gaseous SiCl2(NH3), name: amminedichlorosilicon
functional: binary-encounter-Bethe (BEB) theory on G0W0 levels//ωB97X-D3(BJ)
remark: not checked against measurements
total electron-impact ionization cross section at 10 eV: 0.342 Å²
total electron-impact ionization cross section at 12 eV: 1.09 Å²
total electron-impact ionization cross section at 15 eV: 3.23 Å²
total electron-impact ionization cross section at 20 eV: 6.50 Å²
total electron-impact ionization cross section at 30 eV: 10.8 Å²
total electron-impact ionization cross section at 50 eV: 13.9 Å²

gaseous GaMe2(NMe2), name: (dimethylamido)dimethylgallium
functional: binary-encounter-Bethe (BEB) theory on G0W0 levels//ωB97X-D3(BJ)
remark: not checked against measurements
total electron-impact ionization cross section at 10 eV: 0.332 Å²
total electron-impact ionization cross section at 12 eV: 1.04 Å²
total electron-impact ionization cross section at 15 eV: 2.76 Å²
total electron-impact ionization cross section at 20 eV: 6.94 Å²
total electron-impact ionization cross section at 30 eV: 12.8 Å²
total electron-impact ionization cross section at 50 eV: 17.5 Å²

gaseous GaCl2(NEtMe), name: dichloro(ethylmethylamido)gallium
functional: binary-encounter-Bethe (BEB) theory on G0W0 levels//ωB97X-D3(BJ)
remark: not checked against measurements
total electron-impact ionization cross section at 10 eV: 0.131 Å²
total electron-impact ionization cross section at 12 eV: 0.477 Å²
total electron-impact ionization cross section at 15 eV: 2.64 Å²
total electron-impact ionization cross section at 20 eV: 7.33 Å²
total electron-impact ionization cross section at 30 eV: 13.9 Å²
total electron-impact ionization cross section at 50 eV: 19.1 Å²

gaseous Se(SiMe3)2, name: bis(trimethylsilyl)selenium
functional: binary-encounter-Bethe (BEB) theory on G0W0 levels//ωB97X-D3(BJ)
remark: not checked against measurements
total electron-impact ionization cross section at 10 eV: 0.509 Å²
total electron-impact ionization cross section at 12 eV: 2.02 Å²
total electron-impact ionization cross section at 15 eV: 5.58 Å²
total electron-impact ionization cross section at 20 eV: 13.3 Å²
total electron-impact ionization cross section at 30 eV: 23.5 Å²
total electron-impact ionization cross section at 50 eV: 30.6 Å²

gaseous GeHBr, name: bromogermylene
functional: binary-encounter-Bethe (BEB) theory on G0W0 levels//ωB97X-D3(BJ)
remark: not checked against measurements
total electron-impact ionization cross section at 10 eV: 0.112 Å²
total electron-impact ionization cross section at 12 eV: 0.821 Å²
total electron-impact ionization cross section at 15 eV: 2.55 Å²
total electron-impact ionization cross section at 20 eV: 4.86 Å²
total electron-impact ionization cross section at 30 eV: 7.50 Å²
total electron-impact ionization cross section at 50 eV: 8.91 Å²

gaseous CoI(CO), name: carbonyliodocobalt
functional: binary-encounter-Bethe (BEB) theory on G0W0 levels//ωB97X-D3(BJ)
remark: not checked against measurements
total electron-impact ionization cross section at 10 eV: 0.418 Å²
total electron-impact ionization cross section at 12 eV: 1.56 Å²
total electron-impact ionization cross section at 15 eV: 3.26 Å²
total electron-impact ionization cross section at 20 eV: 5.56 Å²
total electron-impact ionization cross section at 30 eV: 8.93 Å²
total electron-impact ionization cross section at 50 eV: 11.5 Å²

gaseous SeMe(NiPr2), name: (diisopropylamido)(methyl)selenium
functional: binary-encounter-Bethe (BEB) theory on G0W0 levels//ωB97X-D3(BJ)
remark: not checked against measurements
total electron-impact ionization cross section at 10 eV: 0.826 Å²
total electron-impact ionization cross section at 12 eV: 1.81 Å²
total electron-impact ionization cross section at 15 eV: 4.78 Å²
total electron-impact ionization cross section at 20 eV: 11.2 Å²
total electron-impact ionization cross section at 30 eV: 20.3 Å²
total electron-impact ionization cross section at 50 eV: 27.2 Å²

gaseous ZrCl3(hmds), name: (bis(trimethylsilyl)amido)trichlorozirconium
functional: binary-encounter-Bethe (BEB) theory on Hartree-Fock orbitals with an ωB97M-V threshold
remark: not checked against measurements
total electron-impact ionization cross section at 10 eV: 0.0784 Å²
total electron-impact ionization cross section at 12 eV: 0.391 Å²
total electron-impact ionization cross section at 15 eV: 3.27 Å²
total electron-impact ionization cross section at 20 eV: 12.0 Å²
total electron-impact ionization cross section at 30 eV: 24.3 Å²
total electron-impact ionization cross section at 50 eV: 34.4 Å²

gaseous FeBr2(CO)4, name: dibromotetracarbonyliron
functional: binary-encounter-Bethe (BEB) theory on G0W0 levels//ωB97X-D3(BJ)
remark: not checked against measurements
total electron-impact ionization cross section at 10 eV: 0.177 Å²
total electron-impact ionization cross section at 12 eV: 1.63 Å²
total electron-impact ionization cross section at 15 eV: 4.12 Å²
total electron-impact ionization cross section at 20 eV: 8.16 Å²
total electron-impact ionization cross section at 30 eV: 15.2 Å²
total electron-impact ionization cross section at 50 eV: 21.3 Å²

gaseous SiH3(NMe2), name: (dimethylamino)silane
functional: binary-encounter-Bethe (BEB) theory on G0W0 levels//ωB97X-D3(BJ)
remark: not checked against measurements
total electron-impact ionization cross section at 10 eV: 0.174 Å²
total electron-impact ionization cross section at 12 eV: 0.484 Å²
total electron-impact ionization cross section at 15 eV: 1.76 Å²
total electron-impact ionization cross section at 20 eV: 4.75 Å²
total electron-impact ionization cross section at 30 eV: 9.07 Å²
total electron-impact ionization cross section at 50 eV: 12.3 Å²

gaseous TiOF, name: fluorooxotitanium
functional: binary-encounter-Bethe (BEB) theory on G0W0 levels//ωB97X-D3(BJ)
remark: not checked against measurements
total electron-impact ionization cross section at 10 eV: 0.0766 Å²
total electron-impact ionization cross section at 12 eV: 0.279 Å²
total electron-impact ionization cross section at 15 eV: 1.06 Å²
total electron-impact ionization cross section at 20 eV: 2.50 Å²
total electron-impact ionization cross section at 30 eV: 4.41 Å²
total electron-impact ionization cross section at 50 eV: 6.19 Å²

gaseous SbCl3(PMe3), name: trichloro(trimethylphosphine)antimony
functional: binary-encounter-Bethe (BEB) theory on G0W0 levels//ωB97X-D3(BJ)
remark: not checked against measurements
total electron-impact ionization cross section at 10 eV: 0.237 Å²
total electron-impact ionization cross section at 12 eV: 1.62 Å²
total electron-impact ionization cross section at 15 eV: 5.44 Å²
total electron-impact ionization cross section at 20 eV: 12.3 Å²
total electron-impact ionization cross section at 30 eV: 21.5 Å²
total electron-impact ionization cross section at 50 eV: 28.1 Å²

gaseous IrMeF2, name: difluoro(methyl)iridium
functional: binary-encounter-Bethe (BEB) theory on G0W0 levels//ωB97X-D3(BJ)
remark: not checked against measurements
total electron-impact ionization cross section at 10 eV: 0.0333 Å²
total electron-impact ionization cross section at 12 eV: 0.455 Å²
total electron-impact ionization cross section at 15 eV: 1.35 Å²
total electron-impact ionization cross section at 20 eV: 3.71 Å²
total electron-impact ionization cross section at 30 eV: 7.24 Å²
total electron-impact ionization cross section at 50 eV: 10.4 Å²

gaseous Pt(C2H4)(CO)2, name: dicarbonyl(ethylene)platinum
functional: binary-encounter-Bethe (BEB) theory on G0W0 levels//ωB97X-D3(BJ)
remark: not checked against measurements
total electron-impact ionization cross section at 10 eV: 0.249 Å²
total electron-impact ionization cross section at 12 eV: 1.36 Å²
total electron-impact ionization cross section at 15 eV: 3.24 Å²
total electron-impact ionization cross section at 20 eV: 6.89 Å²
total electron-impact ionization cross section at 30 eV: 12.6 Å²
total electron-impact ionization cross section at 50 eV: 17.3 Å²

gaseous HCO, name: formyl radical
functional: binary-encounter-Bethe (BEB) theory on G0W0 levels//ωB97X-D3(BJ)
remark: not checked against measurements
total electron-impact ionization cross section at 10 eV: 0.0292 Å²
total electron-impact ionization cross section at 12 eV: 0.146 Å²
total electron-impact ionization cross section at 15 eV: 0.318 Å²
total electron-impact ionization cross section at 20 eV: 0.900 Å²
total electron-impact ionization cross section at 30 eV: 2.05 Å²
total electron-impact ionization cross section at 50 eV: 3.15 Å²

gaseous PMe, name: methylphosphorus
functional: binary-encounter-Bethe (BEB) theory on G0W0 levels//ωB97X-D3(BJ)
remark: not checked against measurements
total electron-impact ionization cross section at 10 eV: 0.188 Å²
total electron-impact ionization cross section at 12 eV: 0.723 Å²
total electron-impact ionization cross section at 15 eV: 1.66 Å²
total electron-impact ionization cross section at 20 eV: 3.41 Å²
total electron-impact ionization cross section at 30 eV: 5.66 Å²
total electron-impact ionization cross section at 50 eV: 7.12 Å²

gaseous CoF, name: cobalt monofluoride
functional: binary-encounter-Bethe (BEB) theory on G0W0 levels//ωB97X-D3(BJ)
remark: not checked against measurements; a ground state's spin is unsure; spin-contaminated
total electron-impact ionization cross section at 10 eV: 0.116 Å²
total electron-impact ionization cross section at 12 eV: 0.347 Å²
total electron-impact ionization cross section at 15 eV: 0.940 Å²
total electron-impact ionization cross section at 20 eV: 1.99 Å²
total electron-impact ionization cross section at 30 eV: 3.40 Å²
total electron-impact ionization cross section at 50 eV: 4.80 Å²

gaseous Fe(PF3)3, name: tris(trifluorophosphine)iron
functional: binary-encounter-Bethe (BEB) theory on G0W0 levels//ωB97X-D3(BJ)
remark: not checked against measurements
total electron-impact ionization cross section at 10 eV: 0.313 Å²
total electron-impact ionization cross section at 12 eV: 0.810 Å²
total electron-impact ionization cross section at 15 eV: 1.70 Å²
total electron-impact ionization cross section at 20 eV: 4.42 Å²
total electron-impact ionization cross section at 30 eV: 10.9 Å²
total electron-impact ionization cross section at 50 eV: 17.9 Å²

gaseous AuI2, name: gold diiodide
functional: binary-encounter-Bethe (BEB) theory on G0W0 levels//ωB97X-D3(BJ)
remark: not checked against measurements
total electron-impact ionization cross section at 10 eV: 0.233 Å²
total electron-impact ionization cross section at 12 eV: 1.81 Å²
total electron-impact ionization cross section at 15 eV: 4.99 Å²
total electron-impact ionization cross section at 20 eV: 9.24 Å²
total electron-impact ionization cross section at 30 eV: 14.2 Å²
total electron-impact ionization cross section at 50 eV: 17.2 Å²

gaseous PbO, name: lead monoxide
functional: binary-encounter-Bethe (BEB) theory on G0W0 levels//ωB97X-D3(BJ)
remark: not checked against measurements; too low, as an outer core shell is left out
total electron-impact ionization cross section at 10 eV: 0.167 Å²
total electron-impact ionization cross section at 12 eV: 0.878 Å²
total electron-impact ionization cross section at 15 eV: 1.85 Å²
total electron-impact ionization cross section at 20 eV: 3.30 Å²
total electron-impact ionization cross section at 30 eV: 5.02 Å²
total electron-impact ionization cross section at 50 eV: 6.24 Å²

gaseous RhH3, name: rhodium trihydride
functional: binary-encounter-Bethe (BEB) theory on Hartree-Fock orbitals with an ωB97M-V threshold
remark: not checked against measurements
total electron-impact ionization cross section at 10 eV: 0.111 Å²
total electron-impact ionization cross section at 12 eV: 0.525 Å²
total electron-impact ionization cross section at 15 eV: 1.76 Å²

gaseous CdBr, name: cadmium monobromide
functional: binary-encounter-Bethe (BEB) theory on G0W0 levels//ωB97X-D3(BJ)
remark: not checked against measurements
total electron-impact ionization cross section at 10 eV: 0.227 Å²
total electron-impact ionization cross section at 12 eV: 1.24 Å²
total electron-impact ionization cross section at 15 eV: 2.89 Å²
total electron-impact ionization cross section at 20 eV: 4.92 Å²
total electron-impact ionization cross section at 30 eV: 7.60 Å²
total electron-impact ionization cross section at 50 eV: 9.36 Å²

gaseous PO, name: phosphorus monoxide
functional: binary-encounter-Bethe (BEB) theory on G0W0 levels//ωB97X-D3(BJ)
remark: not checked against measurements
total electron-impact ionization cross section at 10 eV: 0.149 Å²
total electron-impact ionization cross section at 12 eV: 0.346 Å²
total electron-impact ionization cross section at 15 eV: 0.762 Å²
total electron-impact ionization cross section at 20 eV: 1.81 Å²
total electron-impact ionization cross section at 30 eV: 3.30 Å²
total electron-impact ionization cross section at 50 eV: 4.53 Å²

gaseous SiMe2Br, name: bromodimethylsilicon
functional: binary-encounter-Bethe (BEB) theory on G0W0 levels//ωB97X-D3(BJ)
remark: not checked against measurements
total electron-impact ionization cross section at 10 eV: 0.291 Å²
total electron-impact ionization cross section at 12 eV: 0.962 Å²
total electron-impact ionization cross section at 15 eV: 2.80 Å²
total electron-impact ionization cross section at 20 eV: 6.40 Å²
total electron-impact ionization cross section at 30 eV: 11.0 Å²
total electron-impact ionization cross section at 50 eV: 14.1 Å²

gaseous AlFBr, name: bromofluoroaluminium
functional: binary-encounter-Bethe (BEB) theory on G0W0 levels//ωB97X-D3(BJ)
remark: not checked against measurements
total electron-impact ionization cross section at 10 eV: 0.0937 Å²
total electron-impact ionization cross section at 12 eV: 0.464 Å²
total electron-impact ionization cross section at 15 eV: 1.63 Å²
total electron-impact ionization cross section at 20 eV: 3.63 Å²
total electron-impact ionization cross section at 30 eV: 6.11 Å²
total electron-impact ionization cross section at 50 eV: 7.88 Å²

gaseous VI2, name: vanadium diiodide
functional: binary-encounter-Bethe (BEB) theory on Hartree-Fock orbitals with an ωB97M-V threshold
remark: not checked against measurements; its ionization threshold is unsure
total electron-impact ionization cross section at 10 eV: 0.0720 Å²
total electron-impact ionization cross section at 12 eV: 1.66 Å²
total electron-impact ionization cross section at 15 eV: 4.58 Å²
total electron-impact ionization cross section at 20 eV: 8.20 Å²
total electron-impact ionization cross section at 30 eV: 12.0 Å²

gaseous V(iPr)Cl3, name: trichloro(isopropyl)vanadium
functional: binary-encounter-Bethe (BEB) theory on Hartree-Fock orbitals with an ωB97M-V threshold
remark: not checked against measurements; its ionization threshold is unsure
total electron-impact ionization cross section at 10 eV: 0.0906 Å²
total electron-impact ionization cross section at 12 eV: 0.262 Å²
total electron-impact ionization cross section at 15 eV: 1.95 Å²
total electron-impact ionization cross section at 20 eV: 6.35 Å²
total electron-impact ionization cross section at 30 eV: 12.7 Å²
total electron-impact ionization cross section at 50 eV: 18.1 Å²

gaseous Y(vinyl)3, name: trivinylyttrium
functional: binary-encounter-Bethe (BEB) theory on Hartree-Fock orbitals with an ωB97M-V threshold
remark: not checked against measurements
total electron-impact ionization cross section at 10 eV: 0.222 Å²
total electron-impact ionization cross section at 12 eV: 1.76 Å²
total electron-impact ionization cross section at 15 eV: 4.21 Å²
total electron-impact ionization cross section at 20 eV: 8.28 Å²
total electron-impact ionization cross section at 30 eV: 13.9 Å²
total electron-impact ionization cross section at 50 eV: 18.4 Å²

gaseous B(SMe)3, name: tris(methanethiolato)borane
functional: binary-encounter-Bethe (BEB) theory on G0W0 levels//ωB97X-D3(BJ)
remark: not checked against measurements
total electron-impact ionization cross section at 10 eV: 0.455 Å²
total electron-impact ionization cross section at 12 eV: 1.87 Å²
total electron-impact ionization cross section at 15 eV: 4.79 Å²
total electron-impact ionization cross section at 20 eV: 10.4 Å²
total electron-impact ionization cross section at 30 eV: 17.9 Å²
total electron-impact ionization cross section at 50 eV: 23.1 Å²

gaseous Zr(OMe)4(SMe2), name: (dimethyl sulfide)tetramethoxozirconium
functional: binary-encounter-Bethe (BEB) theory on Hartree-Fock orbitals with an ωB97M-V threshold
remark: not checked against measurements
total electron-impact ionization cross section at 10 eV: 0.217 Å²
total electron-impact ionization cross section at 12 eV: 0.869 Å²
total electron-impact ionization cross section at 15 eV: 3.34 Å²
total electron-impact ionization cross section at 20 eV: 9.33 Å²
total electron-impact ionization cross section at 30 eV: 19.0 Å²
total electron-impact ionization cross section at 50 eV: 27.7 Å²

gaseous BCl2(iPr-amd), name: dichloro(N,N'-diisopropylacetamidinato)borane
functional: binary-encounter-Bethe (BEB) theory on G0W0 levels//ωB97X-D3(BJ)
remark: not checked against measurements
total electron-impact ionization cross section at 10 eV: 0.194 Å²
total electron-impact ionization cross section at 12 eV: 1.27 Å²
total electron-impact ionization cross section at 15 eV: 4.79 Å²
total electron-impact ionization cross section at 20 eV: 12.8 Å²
total electron-impact ionization cross section at 30 eV: 24.3 Å²
total electron-impact ionization cross section at 50 eV: 33.7 Å²

gaseous SiF2(NEtMe), name: (ethylmethylamido)difluorosilicon
functional: binary-encounter-Bethe (BEB) theory on G0W0 levels//ωB97X-D3(BJ)
remark: not checked against measurements
total electron-impact ionization cross section at 10 eV: 0.167 Å²
total electron-impact ionization cross section at 12 eV: 0.567 Å²
total electron-impact ionization cross section at 15 eV: 1.53 Å²
total electron-impact ionization cross section at 20 eV: 4.52 Å²
total electron-impact ionization cross section at 30 eV: 9.56 Å²
total electron-impact ionization cross section at 50 eV: 14.1 Å²